Calculated properties

Calculations on α-GeTe in R3m (+3% biaxial strain in the (0001) plane, other dimensions held) with WC yield an E(ε) − E(0) of 17.33 meV atom⁻¹ and a mean biaxial stress (tension positive) of 3.163 GPa. Calculations on Al<sub>2</sub>PSb in R3m, no. 160 (+0.8% (0001) biaxial strain) with PET-MAD-S 1.6 (machine-learned potential) yield an E(ε) − E(0) of 1.226 meV atom⁻¹ and a mean biaxial stress (tension positive) of 0.994 GPa.